Simulation summary

hexagonal Ca2In (#194) by r²SCAN → elastic tensor component C11 59.0 GPa, elastic tensor component C12 31.0 GPa, elastic tensor component C13 11.3 GPa, elastic tensor component C33 55.4 GPa, elastic tensor component C44 10.5 GPa
monoclinic Y2AgIn2 (#12) by r²SCAN → elastic tensor component C44 40.4 GPa, elastic tensor component C55 34.6 GPa, elastic tensor component C66 37.3 GPa, elastic tensor component C15 2.9 GPa, elastic tensor component C25 -0.3 GPa, elastic tensor component C35 5.3 GPa
tetragonal NiRuRh2 (#123) by r²SCAN → elastic tensor component C11 518 GPa, elastic tensor component C12 113 GPa, elastic tensor component C13 191 GPa, elastic tensor component C33 391 GPa, elastic tensor component C44 183 GPa, elastic tensor component C66 127 GPa
AuSb2S2 (P21/m) by r2SCAN+rVV10 → elastic tensor component C46 12.3 GPa
monoclinic C8H16N6S2 (#15) by r2SCAN+rVV10 → elastic tensor component C44 8.3 GPa, elastic tensor component C55 7.8 GPa, elastic tensor component C66 9.8 GPa, elastic tensor component C15 -4.7 GPa, elastic tensor component C25 2.9 GPa, elastic tensor component C35 -0.2 GPa
monoclinic V8MoRu2 (#12) by r²SCAN → elastic tensor component C44 99.0 GPa, elastic tensor component C55 118 GPa, elastic tensor component C66 105 GPa, elastic tensor component C15 25.5 GPa, elastic tensor component C25 -30.8 GPa, elastic tensor component C35 5.4 GPa
monoclinic Sr3Au3In8 (#12) by r²SCAN → elastic tensor component C46 -4.1 GPa
W3B2 (Immm) by r²SCAN (remark: elastically unstable) → elastic tensor component C11 570 GPa, elastic tensor component C12 222 GPa, elastic tensor component C13 251 GPa, elastic tensor component C22 627 GPa, elastic tensor component C23 189 GPa, elastic tensor component C33 526 GPa
triclinic Ti3O5F (#2) by r2SCAN+U → elastic tensor component C45 15.5 GPa, elastic tensor component C46 -4.1 GPa, elastic tensor component C56 17.2 GPa
hexagonal TiRhSi (#189) by r²SCAN → elastic tensor component C11 340 GPa, elastic tensor component C12 141 GPa, elastic tensor component C13 151 GPa, elastic tensor component C33 288 GPa, elastic tensor component C44 112 GPa
HfTa2B6 (P6/mmm) by r²SCAN → elastic tensor component C11 624 GPa, elastic tensor component C12 120 GPa, elastic tensor component C13 183 GPa, elastic tensor component C33 454 GPa, elastic tensor component C44 245 GPa
monoclinic La4PdO7 (#12) by r²SCAN → elastic tensor component C46 -20.2 GPa
monoclinic Sr2CaMoO6 (#12) by r²SCAN → elastic tensor component C46 -10.5 GPa
YMgIn (P-62m) by r²SCAN → elastic tensor component C11 107 GPa, elastic tensor component C12 26.4 GPa, elastic tensor component C13 37.8 GPa, elastic tensor component C33 107 GPa, elastic tensor component C44 57.0 GPa
Sc3ZrO (Cm) by r²SCAN → elastic tensor component C11 166 GPa, elastic tensor component C12 51.1 GPa, elastic tensor component C13 50.8 GPa, elastic tensor component C22 160 GPa, elastic tensor component C23 60.7 GPa, elastic tensor component C33 157 GPa
V2WO8 (Cm) by r²SCAN → elastic tensor component C44 37.2 GPa, elastic tensor component C55 50.4 GPa, elastic tensor component C66 58.1 GPa, elastic tensor component C15 7.8 GPa, elastic tensor component C25 -4.0 GPa, elastic tensor component C35 -2.2 GPa